## monoclinic Ga2O3, carbon–vacancy defect pair (C_O–V_O), charge +1, spin 1/2, on the O site with 3 Ga at a mean 1.91 Å and the O site with 4 Ga at a mean 2.01 Å, about Cs symmetry, nucleus: Ga with 4 O at 1.82 to 1.86 Å, 4.47 Å from the atom with the most spin, mean of 2 alike
PBEsol on HSE06 geometries results
remark: this charge is never the stable one; the isotropic part lacks core polarization
⁶⁹Ga isotropic hyperfine coupling: 28.8 MHz
axial hyperfine coupling constant b of ⁶⁹Ga (with A∥ = a + 2b): 1.90 MHz

## GaAs, vacancy–vacancy defect pair (V_As–V_Ga), charge +1, spin 1/2, about Cs symmetry, nucleus: Ga with 4 As at 2.44 to 2.50 Å, 5.91 Å from the atom with the most spin, mean of 2 alike
DD-PBE0 on HSE06 geometries results
remark: sensitive to the k-mesh; the isotropic part lacks core polarization
⁶⁹Ga isotropic hyperfine coupling: 42.8 MHz
axial hyperfine coupling constant b of ⁶⁹Ga (with A∥ = a + 2b): 7.02 MHz